With RPBE on rescaled r2SCAN geometries, we obtain for a free-standing 0.78 nm thick (111) film of RuAl [Pm-3m] (9 atomic layers, both faces Al-terminated) a density of states at the Fermi level of 0.563 states/(eV atom). With PBEsol + non-self-consistent spin-orbit coupling on rescaled r2SCAN geometries, we obtain for a free-standing 0.57 nm diameter [10-10] nanowire of TaN [P-6m2] (12 atoms per repeat, as Ta6N6) (remark: run without spin, though it may be magnetic) a broadened density of states at the Fermi level (E_F in the band gap) of 0.0564 states/(eV atom). Calculations on randomly located oxygen interstitial defects (O_i) in Ni₂Si [Pnma] (3.1 per 100 lattice sites) with r2SCAN on PBEsol geometries yield a density of states at the Fermi level of 0.40 states/(eV atom). With PBEsol, we obtain for randomly distributed V vacancies in VSi₂ [P6₂22] (5.8 per 100 lattice sites, or 17% of the V sites) a density of states at the Fermi level of 0.41 states/(eV atom). Calculations on a free-standing [100] NW (diameter 1.05 nm) of NiSi₂ [Fm-3m] (36 atoms per repeat, as Ni12Si24) with r2SCAN yield a density of states at the Fermi level of 0.291 states/(eV atom). With r2SCAN on PBEsol geometries, we obtain for aluminum atoms randomly occupying scandium lattice sites in Al₃Sc [Pm-3m] (12.0 per 100 lattice sites, or 48% of the Sc sites) a density of states at the Fermi level of 0.40 states/(eV atom). Calculations on Mo₃Al in amorphous form (melt-quenched) with r2SCAN on PBEsol geometries (remark: a learned potential made the glass) yield a density of states at the Fermi level of 0.64 states/(eV atom) and an energy above the Pm-3n crystal of 0.414 eV/atom. Calculations on randomly distributed Zr vacancies in ZrN [Fm-3m] (12.0 per 100 lattice sites, or 24% of the Zr sites) with PBEsol yield a density of states at the Fermi level of 0.084 states/(eV atom). With RPBE on rescaled r2SCAN geometries, we obtain for an isolated 1.13 nm thick (112) slab of NbAs [I4₁md] (10 atomic layers, unlike faces with the top one Nb-terminated) (remark: functionals differ widely on its moments) a density of states at the Fermi level of 0.738 states/(eV atom). With PBEsol on rescaled r2SCAN geometries, we obtain for an isolated 0.72 nm thick (100) slab of NiAl [Pm-3m] (5 atomic layers, both faces Al-terminated, with 6.1 Cl atoms/nm² adsorbed in an ordered layer on the top face) an electronic density of states D(E_F) per atom of the conducting material of 0.400 states/(eV atom). Calculations on an isolated 0.66 nm thick (100) slab of Ta [Im-3m] (4 atomic layers) with RPBE on rescaled r2SCAN geometries yield a density of states at the Fermi level of 0.987 states/(eV atom). Calculations on an isolated 0.76 nm thick (100) slab of Rh [Fm-3m] (4 atomic layers, with 6.9 H atoms/nm² adsorbed in an ordered layer on the top face) with r2SCAN (remark: magnetic here, unlike the bulk, perhaps spuriously; functionals differ widely on its moments) yield an electronic density of states D(E_F) per atom of the conducting material of 1.52 states/(eV atom). With PBEsol, we obtain for titanium atoms randomly occupying hafnium lattice sites in HfN [Fm-3m] (2.9 per 100 lattice sites, or 6% of the Hf sites) a density of states at the Fermi level of 0.31 states/(eV atom). With PBEsol on rescaled r2SCAN geometries, we obtain for an isolated 1.05 nm thick (110) slab of RhAl [Pm-3m] (5 atomic layers, with 8 O atoms/nm² adsorbed in an ordered layer on the top face) an electronic density of states D(E_F) per atom of the conducting material of 0.363 states/(eV atom). Calculations on a free-standing 0.42 nm thick (110) film of TiAl [P4/mmm] (indices of the four-atom cell, 3 atomic layers, both faces Al-terminated) with r2SCAN yield a density of states at the Fermi level of 0.510 states/(eV atom). Calculations on randomly located boron interstitial defects (B_i) in Al [Fm-3m] (12.0 per 100 lattice sites) with r2SCAN on PBEsol geometries yield a density of states at the Fermi level of 0.36 states/(eV atom). Calculations on randomly placed Al atoms on Ca sites in Al2Ca [Fd-3m] (5.9 per 100 lattice sites, or 18% of the Ca sites) with r2SCAN on PBEsol geometries yield a density of states at the Fermi level of 0.41 states/(eV atom). Calculations on a free-standing [111] NW (diameter 0.59 nm) of PtAl [P2₁3] (16 atoms per repeat, as Al8Pt8) with r2SCAN (remark: partly reconstructed from the ideal cut) yield a density of states at the Fermi level of 0.530 states/(eV atom). With r2SCAN on PBEsol geometries, we obtain for site-exchange disorder in IrAl [Pm-3m] (long-range order parameter 0.00, where 1 is ordered and 0 random) (remark: the lattice partly rebuilt itself on relaxing; a cell changed shape, which a film might not allow) a density of states at the Fermi level of 0.42 states/(eV atom) and an E − E_perfect per atom of 0.472 eV/atom. With PBEsol on rescaled r2SCAN geometries, we obtain for an isolated 0.69 nm thick (100) slab of TaAs [I4₁md] (4 atomic layers) a density of states at the Fermi level of 0.372 states/(eV atom). Calculations on a free-standing 2.26 nm thick (110) film of CuAl2 [I4/mcm] (21 atomic layers, both faces Al-terminated and cut 1.35 Å above the next Al layer) with RPBE on rescaled r2SCAN geometries yield a density of states at the Fermi level of 0.392 states/(eV atom). With RPBE on rescaled r2SCAN geometries, we obtain for an isolated 1.24 nm thick (111) slab of Cu [Fm-3m] (6 atomic layers) a density of states at the Fermi level of 0.325 states/(eV atom). With PBEsol, we obtain for randomly located oxygen interstitial defects (O_i) in RuSi [Pm-3m] (6.1 per 100 lattice sites) a density of states at the Fermi level of 0.22 states/(eV atom). With RPBE on rescaled r2SCAN geometries, we obtain for an isolated 1.12 nm thick (110) slab of Mo [Im-3m] (5 atomic layers, with 7.1 F atoms/nm² adsorbed in an ordered layer on the top face) an electronic density of states D(E_F) per atom of the conducting material of 0.745 states/(eV atom).